1. trigonal Cu3LaSb2 (P-3m1, #164): PET-OMat-S (machine-learned potential) mean atomic volume 20.4 Å³/atom
2. trigonal Ag3C6FeN6 (P-31m, #162): WC net magnetization 0.06 μB per atom
3. ScWO4 (Cmmm): r2SCAN meta-GGA Debye temperature Θ_D from the average sound velocity 538.9 K
4. tetragonal EuGe3Ni (I4mm, #107): BEEF-vdW DOS near E_F (about ±0.2 eV) 0.499 states/eV per atom, spin polarisation in the vicinity of the Fermi level 33.52 %, largest atomic spin magnetic moment 6.534 Bohr magnetons